r2SCAN molecular dynamics predicts that the recoil ejection of Mo from the surface of pristine Mo(110) after an uptake of 1.2 H atoms nm⁻² (out-of-plane outward kick to Mo, surface bonds 10 Mo-Mo and 1 Mo-H, 1.11 Å below the highest atom, 0.84 nm² cell, T 0 K) (remark: not checked against measurements) has an estimated outward translational energy of the desorbed Mo atom after a recoil of 7.981 eV of 0.32 eV and an estimated outward translational energy of the desorbed Mo atom after a recoil of 10.63 eV of 3.01 eV.